First-principles data

1. amorphous In-Ga oxide (In:Ga = 1:2), O atom (neighbours Ga at 1.82 Å (which has 4 O), In at 2.21 Å (7 O), In at 2.22 Å (5 O); 2.97 Å from the defect) at an O vacancy (charge 0; the missing O was bonded to 1 In and 2 Ga; nearest metals In at 1.7 Å, Ga at 1.8 Å, Ga at 2.8 Å, Ga at 3.1 Å and In at 3.3 Å), 1 eV broadening, energy scale calibrated to ZnO's measured peak: r2SCAN with a full core hole (remark: such values missed their lab check; a learned potential made the glass; includes a lasting rearrangement of the glass) onset of the O K-edge absorption (where the cross-section reaches 0.25 Mb) 531.69 eV, centroid of the O K-edge absorption (over 528 to 548 eV) 538.42 eV, peak energy of the O K-edge absorption (1st of 6 peaks) 533.3 eV, peak energy of the O K-edge absorption (2nd of 6 peaks) 535.1 eV, peak energy of the O K-edge absorption (3rd of 6 peaks) 537.0 eV, peak energy of the O K-edge absorption (4th of 6 peaks) 539.5 eV
2. α-cristobalite SiO₂(101) terminated by 4.9 non-geminal single silanol groups per nm², reaction O-Hf(NEt2)3* + H → O-Hf(NEt2)2* + HNEt2 (ligand's removal by a hydrogen atom; following O-H* + Hf(NEt2)4 → O-Hf(NEt2)3* + HNEt2; the grafted Hf is bonded to one O and one OH of the surface), in-plane supercell area 1.63 nm²: r2SCAN+rVV10 (remark: not checked against measurements; a lower path may exist) activation barrier (from the start of the path) 0.39 eV, transition-state energy (relative to the separated reactants) 0.29 eV, reverse barrier (from the adsorbed products) 0.91 eV, overall barrier (largest rise from any state to a later one, desorption included) 0.66 eV
3. Cu in Fm-3m, randomly placed Mg atoms on Cu sites, 12.0 per 100 lattice sites, atoms at rest, averaged over directions: r2SCAN + Kubo-Greenwood on PBEsol geometries residual resistivity 6.5 μΩ cm, residual resistivity per defect concentration 0.54 μΩ cm per % of sites
4. N on Si's site with added H near the interface of SiO2 on Si0.75Ge0.25(001) strained to Si, 3.8 Å into the Si0.75Ge0.25 from interface 1: HSE06 (remark: one site in one model; the passivant doesn't stay bonded at the defect; not checked against measurements) binding energy (positive if bound) relative to a free H atom (charge 0 before and after) 2.98 eV, binding energy (positive if bound) relative to a free H atom (Fermi level at the VBM of Si0.75Ge0.25) 2.98 eV, binding energy (positive if bound) relative to a free H atom (Fermi level at mid-gap of Si0.75Ge0.25) 2.96 eV, binding energy (positive if bound) relative to a free H atom (Fermi level at the CBM of Si0.75Ge0.25) 2.50 eV
5. AlN, B replacing Al adjacent to O replacing N, charge 0, spin 1/2, about Cs symmetry, nucleus: N with 1 B at 1.59 Å and 3 Al at 1.92 Å, 1.59 Å from the atom with the most spin, mean of 2 alike: r2SCAN on HSE06 geometries (remark: in a test radical the isotropic part was over 25% off the all-electron value) isotropic ¹⁴N hyperfine coupling a 15.9 MHz, axial ¹⁴N hyperfine coupling b (A∥ = a + 2b) 2.43 MHz
6. Ga_As near the Al₂O₃/As-terminated GaAs(001) interface, 1.5 Å into the GaAs from interface 2, the lower As-terminated (001) face of GaAs against Al2O3, at a site bonded to 1 Al + 1 As + 2 Ga, Fermi level at the VBM of GaAs, against α-Ga and grey As: HISS (remark: one site in one model; includes a wider rearrangement of the stack; not converged with the cell's size; a hybrid's energy for a metal is a doubtful reference; not checked against measurements) formation energy (charge +2) 0.16 eV, formation energy (charge +1) 0.72 eV
7. zincblende ZnS, Ge replacing Zn, total spin moment of 0 μB in the +2 charge state and 1 μB in the +1 charge state: DD-r2SCAN (remark: such values missed their lab check) vertical emission energy if radiative (electron capture at charge +2) 1.17 eV, vertical photoionization energy (electron release from charge +1) 2.90 eV, vertical emission energy if radiative (hole capture at charge +1) 1.04 eV, vertical photoionization energy (hole release from charge +2) 2.77 eV
8. GaN, Be replacing Ga adjacent to Zn replacing Ga, total spin moment of 1 μB in the +1 charge state and 0 μB in the 0 charge state: HISS (remark: one charge is never the lowest (negative U); such values missed their lab check) emission width at 0 K (electron capture at charge +1) 0.60 eV
9. fluorinated (111)-oriented slab of bixbyite In₂O₃ with 3.4 × 10¹⁴ fluorine atoms per cm², top In atom (originally bonded to 3 O and 3 F) carrying 3 dmae (the surface has 3 F fewer; dmae = 2-dimethylaminoethoxide), 1.78 nm² slab cell: r2SCAN+rVV10 (remark: a state may be metastable; crowded by its periodic images) Bader charge of the In atom 1.96 e, total Bader charge of the ligands -1.87 e, outward displacement of the In atom 0.06 Å, length of the In atom's shortest bond to the surface 2.10 Å, number of the In atom's remaining bonds to the surface 3
10. gaseous W(N2), name: (dinitrogen)tungsten: binary-encounter-Bethe (BEB) theory on G0W0 levels//ωB97X-D3(BJ) (remark: not checked against measurements; a ground state's spin is unsure) total electron-impact ionization cross section at 50 eV 10.6 Å², total electron-impact ionization cross section at 70 eV 10.6 Å², total electron-impact ionization cross section at 100 eV 10.0 Å², total electron-impact ionization cross section at 200 eV 7.75 Å², total electron-impact ionization cross section at 500 eV 4.51 Å², total electron-impact ionization cross section at 1000 eV 2.72 Å²
11. scission of surface-bound Ti(CH₃)Cl₂ into surface-bound TiCl₂ and CH₃ on the N/Ti termination of TiN(100): r2SCAN+rVV10//rev-vdW-DF2 (remark: the same calculation in rev-vdW-DF2 missed its lab check) activation barrier from the adsorbed reactant 1.20 eV
12. heavily germanium-doped GaP (F-43m, 1.5×10²¹ dopant atoms/cm³ on 6.25% of the gallium sites), neutral dopants arranged periodically, fixed undoped r2SCAN cell, without spin-orbit interaction: TASK on r2SCAN geometries (remark: not checked against measurements; its carriers are neither clearly free nor bound; the conduction band edge is ill-defined) shift on doping of the lowest level into which the conduction band edge splits (majority spin) -0.353 eV, spectral weight of the lowest level into which the conduction band edge splits (majority spin) 49 %, shift on doping of the second-lowest level into which the conduction band edge splits (majority spin) 0.061 eV, spectral weight of the second-lowest level into which the conduction band edge splits (majority spin) 49 %
13. bare β-Si3N4(0001), B atom (in B2H5; bonded to 3 H and B, and to N of the surface; B-B 1.85 Å, B-surface N 1.54 Å) of reacted B2H6 (split into B2H5 (on N and Si) and H (on Si)), coverage 0.67 per nm²: HSE06 ΔSCF on r2SCAN+rVV10 geometries (remark: its lab check passed, but had no case like this; the surface is metastable, as it has a lower form; other products may be lower) core-level B 1s binding energy (from the vacuum level of the adsorbate-free surface, calibrated to one measured line) 196.50 eV
14. Si(CH₃)₂ on the Al/Cu-terminated (101) facet of the θ phase of CuAl₂: r2SCAN+rVV10//rev-vdW-DF2 (remark: the same calculation in rev-vdW-DF2 missed its lab check) formation energy (against CH4(g), SiH4(g) and H2(g)) 0.17 eV
15. the aqueous cleavage of the Si-H bond of SiH(SiH3)(OH)-H (a cluster model of silicon) by HF, 3 further explicit waters, etchant at 1 mol/L, associative path: ωB97M-V/C-PCM//B3LYP-D4 (remark: this method missed its lab check) Gibbs energy barrier at 25 °C (largest rise from the reactants or any minimum reached first) 68.9 kJ/mol, log10 of the Eyring rate per bond in s⁻¹ (25 °C, 1 mol/L of etchant) 0.7
16. zinc blende AlN with Ca on 16.7% of the cation sites and Ge on 16.7% of the cation sites, stress-free, one quasi-random Al32Ca8Ge8N48 cell: r2SCAN+rVV10 effective coordination number of N 3.5, mean bond length of N 1.909 Å
17. gaseous SiH(OH)2, name: hydridodihydroxosilicon: binary-encounter-Bethe (BEB) theory on G0W0 levels//ωB97X-D3(BJ) (remark: not checked against measurements) electron-impact ionization rate coefficient (Maxwellian electrons, kT = 2 eV) 2.4e-16 m³/s, electron-impact ionization rate coefficient (Maxwellian electrons, kT = 3 eV) 1.6e-15 m³/s, electron-impact ionization rate coefficient (Maxwellian electrons, kT = 5 eV) 9.7e-15 m³/s, electron-impact ionization rate coefficient (Maxwellian electrons, kT = 10 eV) 5e-14 m³/s
18. reaction HfH(cyclo[CCHCHCHCH])(Cp)* → Hf(cyclo[CCHCHCHCH])(Cp)* + H* on Hf/N-terminated HfN(100): RPBE//rev-vdW-DF2 (remark: this method puts whole depositions too far uphill) reaction energy (each species adsorbed separately) 0.71 eV
19. a shorted capacitor of polar (Pca21) Hf0.5Zr0.5O2 (111) between Ir(111) electrodes, 6 cation planes thick, ordered alloy, fcc Ir strained to fit the film, abrupt single-domain model, polarization counted from cubic fluorite, polarized from bottom to top, with one O vacancy in the outermost layer at the top interface, one per 45 Å², neutral cell: RPBE on r2SCAN+rVV10 geometries (remark: not checked against measurements) vacancy formation energy (relative to O2 at 0 K, uncorrected) 2.69 eV
20. α-Ga₂O₃ (R-3c) doped with F on 2.08% of the O sites (1.3×10²¹ cm⁻³), neutral dopants arranged periodically, fixed undoped r2SCAN cell, without spin-orbit interaction: TASK on r2SCAN geometries (remark: the same calculation in HSE06 missed its lab check) optical effective mass along c (undoped host with as many electrons in rigid bands) 0.465 m_e, optical effective mass perpendicular to c (undoped host with as many electrons in rigid bands) 0.438 m_e
21. gas-phase dissociative electron attachment e⁻ + Sc(tBu)Cl₂ → ScCl₂⁻ + tBu: B2GP-PLYP-D3(BJ)//ωB97X-D3(BJ) (remark: not checked against measurements) thermochemical threshold energy at 0 K 1.17 eV
22. CH₃OH* → CH₃* + OH* step on acac-precovered Ru(0001) (2.5 acac nm⁻²), 1.59 nm² cell, acac: acetylacetonate: r2SCAN+rVV10//rev-vdW-DF2 (remark: not checked against measurements) reaction energy (each species adsorbed separately) -1.26 eV
23. Co₂Si in Pnma, random distribution of Si on the Co sublattice, 9% Co-site defects, equivalent to 6.2 in every 100 lattice sites, spins initialized ferromagnetically: PBEsol root-mean-square displacement of the atoms from their lattice sites 0.16 Å, largest principal strain against the perfect crystal at equal volume (in any cell, uncertain by up to 2 points) 1.7 %
24. bare (101) surface of anatase TiO₂, ordered monolayer of the thiol C6HF5S (R-SH → RS* + H*, R = pentafluorophenyl, H* on a surface anion), Γ = 2.58 molecules nm⁻², 1/cell: BEEF-vdW on rev-vdW-DF2 geometries (remark: this kind of calculation missed its lab check; such changes were mostly too negative) change in work function on coating (the step in the vacuum level, with no band bending) 0.42 eV
25. C replacing O, plus added F, near the interface of an amorphous Al₂O₃ layer on amorphous InGaZnO₄, at a depth of 2.8 Å in amorphous InGaZnO₄ from interface 1: HISS (remark: one site in one model; includes a wider rearrangement of the stack; an unsure charge correction; not checked against measurements) binding energy (positive if bound) relative to a free F atom (Fermi level at the VBM of amorphous InGaZnO4) 1.06 eV, binding energy (positive if bound) relative to a free F atom (Fermi level at mid-gap of amorphous InGaZnO4) 2.84 eV
26. loss of one H atom from adsorbed CH₃CH₂I to the Mo(110) surface, leaving CH₂CH₂I* and H*, at a bromine precoverage of 5.3 atoms per nm², slab cell with a surface area of 1.12 nm²: optB88-vdW//rev-vdW-DF2 (remark: not checked against measurements; the layer rearranges into a higher form than its reference, and a lower one may exist; an adsorbed state may be short-lived) reaction energy (each species adsorbed separately) 0.17 eV
27. 2×1-reconstructed Si(100) slab with both atoms of every dimer singly Cl-terminated, O atom (in C4H12O4Ti; bonded to C and Ti; O-C 1.40 Å, O-Ti 1.77 Å) of reacted Ti(OMe)4 (turned into C4H12ClO4Ti (with Cl from the slab, on Si)), adsorbed at an areal density of 0.85/nm²: HSE06 ΔSCF on r2SCAN+rVV10 geometries (remark: not checked against measurements; other products may be lower) core-level O 1s binding-energy shift (relative to O bonded to C and Ti in gaseous Ti(OMe)4) 0.12 eV
28. vapor-phase conversion of SiCl(CH₃)₃ and GeH₄ into SiHCl(CH₃)₂ and GeH₃CH₃ by exchange of ligands: ωB97M-V//ωB97X-D3(BJ) (remark: not checked against measurements) activation enthalpy at 298 K (from separated reactants, singlet path) 314.3 kJ/mol
29. reactant complex of the gas-phase oxidative addition Ru(dmbd)(CO)2 + PH3 → RuH(dmbd)(PH2)(CO)2, singlet; dmbd: 2,3-dimethylbutadiene: PW6B95-D3(BJ)//ωB97X-D3(BJ) (remark: not checked against measurements) enthalpy at 298 K relative to the separated reactants -146.9 kJ/mol
30. fluorinated wurtzite ZnO(10-10), with 11.9 F per nm², ligand transfer F* + BI3 → I* + BFI2, which hands I to a top Zn atom (originally bonded to 4 F and 1 O), 1.34 nm² cell: rev-vdW-DF2//r2SCAN+rVV10 (remark: not checked against measurements; the product has a lower form; the surface is metastable, as it has a lower form) reaction energy (from the separated reactants to the separated products) -0.66 eV, desorption energy of the gaseous product 0.59 eV
31. H-covered InN(0001), reaction SiH2Cl2(g) + H* → SiH2Cl* + HCl(g) (exchange with a surface group; the molecule's Cl atom bonds to the surface group's H atom, and the rest of the molecule stays on the surface) at a surface In atom, H on three top atoms in four, 1.30 nm² cell: transition-state theory on ωB97M-V//r2SCAN+rVV10 (remark: not checked against measurements; other bonds change too; the products lie above the transition state) log10 of the rate of crossing the barrier in s⁻¹ (from the gas at 1 Torr, per free site, 400 °C) -0.9, log10 of the rate of crossing the barrier in s⁻¹ (from the gas at 1 Torr, per free site, 550 °C) -0.3, log10 of the rate of crossing the barrier in s⁻¹ (from the gas at 1 Torr, per free site, 700 °C) 0.1
32. InP in F-43m, copper on the indium sublattice at the P-core 30° Shockley partial dislocation, Burgers vector 1/6⟨112⟩, line along ⟨110⟩, glide plane (111), core structure: glide set, with its core atoms paired along the line, one defect per 16.7 Å of line: r2SCAN distance from Cu to its nearest atom (in the bulk, charge -2) 2.31 Å, Löwdin charge of Cu (in the bulk, charge -2) 0.76 e